Simulation summary

DFT (PBE) gives LaBiScAlO6 [R3] (remark: doubtful: it includes the strain energy of another functional's geometry) a mixing enthalpy with respect to R3 Bi2ScAlO6 and R3 La2ScAlO6 of 7.216 meV atom⁻¹.